DFT results

Compound, Symmetry, Case, Theory, Result
TaVO4, No. 65, "(100) surface plane, 6.6 Å film", GGA-PBE, ⟨dNN⟩ 1.890 Å; slab thickness d between the centres of the outermost atoms 6.085 Å; separation of the closest pair of atoms 1.795 Å
InBiSe3, No. 11, "two-dimensional crystal, 2 layers", PBE+D3(BJ), ⟨dNN⟩ 2.773 Å; thickness excluding van der Waals radii 16.14 Å; mean interlayer distance 9.369 Å
Si2CGe, No. 8, "(010) surface plane, 6.9 Å film", GGA-PBE, ⟨dNN⟩ 1.989 Å; slab thickness d between the centres of the outermost atoms 6.430 Å; separation of the closest pair of atoms 1.804 Å
Al2GaP2As, No. 156, "(11-20) surface plane, 5.9 Å film", GGA-PBEsol, ⟨dNN⟩ 2.361 Å; slab thickness d between the centres of the outermost atoms 4.520 Å; separation of the closest pair of atoms 2.326 Å
NiAs-type NiTe, P63/mmc, "(11-20) surface, 9.9 Å film", GGA-PBEsol, ⟨dNN⟩ 2.526 Å; slab thickness d between the centres of the outermost atoms 8.012 Å; separation of the closest pair of atoms 2.477 Å
InBi, -, "(110) film, about 10 Å thick, with N for the outermost Bi", GGA-PBE, ⟨dNN⟩ 2.297 Å; thickness excluding van der Waals radii 4.426 Å; substituent–host NN distance in the slab 2.137 Å
β-SnF2, -, "(001) surface plane, 8.2 Å film", GGA-PBEsol, ⟨dNN⟩ 2.073 Å; slab thickness d between the centres of the outermost atoms 6.989 Å; separation of the closest pair of atoms 2.071 Å
TiTaO4, No. 65, "(010) surface plane, 3.4 Å film", GGA-PBE, ⟨dNN⟩ 1.970 Å; slab thickness d between the centres of the outermost atoms 2.555 Å; separation of the closest pair of atoms 1.962 Å
TiO2-B, -, "(110) surface plane, 7.2 Å film", GGA-PBE, ⟨dNN⟩ 1.822 Å; slab thickness d between the centres of the outermost atoms 6.318 Å; separation of the closest pair of atoms 1.756 Å
Al2O3, No. 148, "(11-20) surface plane, 4.8 Å film", GGA-PBEsol, ⟨dNN⟩ 1.756 Å; slab thickness d between the centres of the outermost atoms 4.107 Å; separation of the closest pair of atoms 1.698 Å
TiRu, No. 221, "(110) surface plane, 8.6 Å film", LDA, ⟨dNN⟩ 2.553 Å; slab thickness d between the centres of the outermost atoms 6.413 Å; separation of the closest pair of atoms 2.487 Å
Bi3Se4, R-3m, "sheet, 1 layer", PBE+D3(BJ), ⟨dNN⟩ 2.904 Å; thickness excluding van der Waals radii 10.04 Å; a-axis length 4.291 Å